DFT results

| Crystal | Symmetry | Case | Theory | Remark | Surface energy per unit area [J/m²] |
|---|---|---|---|---|---|
| (010)-oriented orthorhombic Sr₃P₄ surface | Fdd2, orthorhombic | 12.9 Å thick film | rSCAN | doubtful: it includes the strain energy of another functional's geometry | 0.6 |
| (11-20)-oriented rhombohedral ZnScInO₄ surface | R3m, rhombohedral | 5.1 Å thick film | DFT (PBEsol) | - | 1.2 |